Computed values

crystal & functional & remark & result \\
\hline
the Σ29 (423)[11-2] symmetric tilt grain boundary in bcc Nb & r²SCAN & not checked against measurements & W$_{sep}$ referenced to bulk-cut surfaces after relaxation 3.93 J/m²; energy per unit area to cleave the defect-free crystal along the boundary planes 5.02 J/m² \\
the (30-34) twin boundary in WC-type MoP & r²SCAN & not checked against measurements & W$_{sep}$ referenced to bulk-cut surfaces after relaxation 3.18 J/m²; energy per unit area to cleave the defect-free crystal along the boundary planes 4.67 J/m² \\
Σ3 (112)[1-10] symmetric tilt grain boundary in rock-salt HfN & r²SCAN & not checked against measurements & W$_{sep}$ referenced to bulk-cut surfaces after relaxation 3.18 J/m²; energy per unit area to cleave the defect-free crystal along the boundary planes 4.91 J/m² \\
Σ17(223)[1$\bar{1}$0] symmetric tilt grain boundary of fcc silver & r²SCAN & not checked against measurements; a lower structure may exist & W$_{sep}$ referenced to bulk-cut surfaces after relaxation 1.61 J/m² \\
Σ41 (338)[1-10] symmetric tilt grain boundary in bcc Ta & r²SCAN & not checked against measurements; may depend on the cell's size & W$_{sep}$ referenced to bulk-cut surfaces after relaxation 4.70 J/m² \\
(11$\bar{2}$2) twin–matrix interface in WC-type WC & r²SCAN & not checked against measurements & W$_{sep}$ referenced to bulk-cut surfaces after relaxation 4.94 J/m²; energy per unit area to cleave the defect-free crystal along the boundary planes 8.52 J/m² \\
Σ31 (7-32)[11-2] symmetric tilt grain boundary in fcc Al & r²SCAN & not checked against measurements & W$_{sep}$ referenced to bulk-cut surfaces after relaxation 1.67 J/m²; energy per unit area to cleave the defect-free crystal along the boundary planes 2.24 J/m² \\
Σ11 (441)/(-2-25)[1-10] asymmetric tilt grain boundary in rock-salt TiN & r²SCAN & not checked against measurements & W$_{sep}$ referenced to bulk-cut surfaces after relaxation 3.32 J/m²; energy per unit area to cleave the defect-free crystal along the boundary planes 5.84 J/m² \\
Σ17 (223)[1$\bar{1}$0] symmetric tilt boundary of a diamond-cubic silicon bicrystal & r²SCAN & not checked against measurements; a lower structure may exist; may depend on the cell's size & W$_{sep}$ referenced to bulk-cut surfaces after relaxation 2.54 J/m² \\
($\bar{2}$11)-oriented twin boundary within monoclinic HfO$_{2}$ & r²SCAN & not checked against measurements & W$_{sep}$ referenced to bulk-cut surfaces after relaxation 1.72 J/m²; energy per unit area to cleave the defect-free crystal along the boundary planes 3.17 J/m² \\
Σ39 (752)[-111] symmetric tilt grain boundary in bcc W & r²SCAN & not checked against measurements & W$_{sep}$ referenced to bulk-cut surfaces after relaxation 4.85 J/m²; energy per unit area to cleave the defect-free crystal along the boundary planes 7.58 J/m² \\
Σ51 (117)[1-10] symmetric tilt grain boundary in rock-salt MgO & r²SCAN & not checked against measurements & W$_{sep}$ referenced to bulk-cut surfaces after relaxation 2.24 J/m²; energy per unit area to cleave the defect-free crystal along the boundary planes 4.29 J/m² \\